Computed values

At the PBE0-D3(BJ) level, gaseous Ti(vinyl)4 shows a dipole moment of 0.22 D, a HOMO energy of -7.42 eV, a calculated HOMO-LUMO gap of 5.58 eV, a zero-point energy of 428.5 kJ/mol, a standard entropy at 298 K of 501 J/(mol K) and a harmonic wavenumber of the strongest infrared band of 596 cm-1.
According to HSE06, oxygen interstitial defect in amorphous In-Ga-Zn oxide of metal composition In:Ga:Zn = 3:1:1 (at a site where it rests at charge 0 as a peroxide ion, with O bonded to In at 2.16 Å, In at 2.26 Å, In at 2.42 Å, and O bonded to In at 2.23 Å, In at 2.30 Å, In at 2.35 Å, Fermi level at the conduction band minimum, against ½O2) (remark: a learned potential made the glass; not checked against measurements, and a related check on crystals missed; one site in one model) has a formation energy (charge 0) of 0.70 eV and a formation energy (charge -2) of -0.12 eV.
According to HSE06, a substitutional nitrogen impurity (N_O) in amorphous In-Ga-Zn-O of composition In:Ga:Zn = 10:1:1 (at an O site with original In–O bond lengths of 2.11, 2.18, 2.20 and 2.44 Å) (remark: a learned potential made the glass; not checked against measurements, and a related check on crystals missed; the RPA puts such levels lower in energy; one site in one model) has a transition level below conduction band (+1/-1) of 0.12 eV.
At the LAK on r²SCAN geometries level, an O atom (bonded to 2 Ga and 1 Zn; 2.75 Å from the defect) at an O vacancy holding two H (charge +2; as one H on metal and a hydroxyl; the missing O was bonded to 3 Ga; nearest metals Ga at 1.6 Å, Ga at 2.0 Å, Ga at 2.3 Å, Zn at 3.1 Å and Ga at 3.2 Å) in amorphous Ga-Zn-O with Ga:Zn = 2:1 (remark: such values missed their lab check; a learned potential made the glass) shows a quadrupole coupling C_Q of ¹⁷O of 4.04 MHz.
At the r²SCAN on HSE06 geometries level, a P-for-Hf substitution in monoclinic hafnium(IV) oxide (P2_1/c, #14) (charge 0, spin 1/2, about C1 symmetry, nucleus: P with 3 O at 1.57 to 1.59 Å, part of the defect and with the most spin) (remark: this charge is never the stable one; the isotropic part lacks core polarization) shows an isotropic ³¹P hyperfine coupling a of 3391 MHz and an axial ³¹P hyperfine coupling b (A∥ = a + 2b) of 184 MHz.
According to LDA, wurtzite ZnO doped with Ga (8.33% of cation sites), charge-compensated by cation vacancies (4.17% of cation sites) (0 GPa, Zn42Ga4O48 quasirandom supercell, single configuration) (remark: not checked against measurements) has a static permittivity perpendicular to c (at fixed strain) of 9.28 and a static permittivity along c (at fixed strain) of 10.46.
According to r²SCAN-D4//ωB97X-D3(BJ), the gas-phase electron-impact dissociative ionization BH2(AsH3) + e⁻ → AsH3⁺ + BH2 + 2e⁻ (remark: not checked against measurements; the neutral has a lower form) has a thermochemical threshold energy at 0 K of 10.94 eV.
At the RPBE//r²SCAN+rVV10 level, the etch step (*Ge)2(*SiH)SiH + H2O2(g) → (*Ge)(*SiH)SiH(OH) + *Ge(OH) (H2O2 breaking the Si-Ge back bond; Ge in place of two of the site's Si neighbours) on Si(100)-(2×1), with one H on each dimer atom (1.18 nm² cell) (remark: r2SCAN+rVV10 missed its lab check on barriers; a lower path may exist; a structure isn't fully relaxed) shows an activation barrier (from the adsorbed state) of 0.93 eV, a transition-state energy (relative to the separated reactants) of 1.08 eV, a reverse barrier of 3.69 eV and an overall barrier (largest rise from any state to a later one) of 1.08 eV.